wolframite-type GaO4Ta, Br atom occupying an O lattice site (next to 2 Ga and 1 Ta), site fraction 1/16 by mBEEF (remark: doubtful: it includes the strain energy of another functional's geometry) -> substitutional energy 6.53 eV
niobium chromium nitride (Nb4CrN5) in I4/m, (100) surface, 6.9 Å thin film by PBEsol+DMFT -> maximum dynamically screened moment of a d shell in the paramagnetic state 3.603 μ_B, highest instantaneous on-site magnetic moment of the d electrons 3.768 μ_B
Ge8SiSn3 in P3m1 by r2SCAN -> lattice parameter a 4.147 Å, cell length c 20.56 Å
NTi2Zn MAX phase, vanadium atom occupying a Ti lattice site, site fraction 1/16 by r2SCAN -> substitutional energy 0.79 eV
HfW2TiO8 in Imm2, N substituting for O (site 1 of 4), 3.12% N by PBEsol (remark: doubtful: the average over energy may be far from the value at the Fermi level itself, and can even change the other way) -> DOS within ~0.4 eV of E_F 0.410 states/eV per atom
Sc2In2GaN5 in C2/m, (110) surface, 12.1 Å film by HSE06 (remark: doubtful: it includes the strain energy of another functional's geometry) -> surface energy 2.08 J m⁻²
stannite-type Cu2HgSnTe4, Cd atom occupying a Cu lattice site, site fraction 1/8 by WC (remark: doubtful: it includes the strain energy of another functional's geometry) -> substitutional energy -0.13 eV
Mg5Zn3O8 in P2/m, neutral O vacancy (site 2 of 4), 32-atom cell, from the pure elements by r2SCAN -> E_f 5.77 eV
strontium molybdenum sulfide (SrMo6S8) in R-3, P atom occupying a S lattice site (3-fold site), site fraction 1/16 by OFR2 -> DOS within ~0.4 eV of E_F 0.502 states/eV per atom
InAl2AsSb2 in P1, neutral O interstitial, 48-atom cell, from the pure elements by OFR2 (remark: doubtful: it includes the strain energy of another functional's geometry) -> E_f -1.64 eV
Cr in Pm-3n, Ta substituting for Cr (14-fold site), 1 in 32 by HSE06 -> DOS within ~0.4 eV of E_F 0.418 states/eV per atom
Ti3Cu2Al4 in C2/m, (010) surface, 8.5 Å film by r2SCAN+rVV10 -> surface energy 2.03 J m⁻²
calcium manganese nickel phosphide (CaMnNiP2) in I-4m2 by PBEsol -> lattice parameter a 3.778 Å, cell length c 9.945 Å, D_calc 5.044 g/cm^3, ⟨d_NN⟩ 2.379 Å, separation of the closest pair of atoms 2.230 Å
inverse Heusler CoMn2Sb (110) surface, 6.3 Å thin film by PBEsol (remark: doubtful) -> vacuum work function 4.42 eV
tantalum germanide (TaGe) in F-43m by BEEF-vdW -> V/N 25.3 Å3/atom
TiRh2, (010) film, about 8 Å thick, with Co for the outermost Rh by PBEsol -> DOS within ~0.2 eV of E_F 0.999 states/eV per atom, spin polarization near the Fermi level -46.09 %, largest local spin magnetic moment μ_spin 1.154 μ_B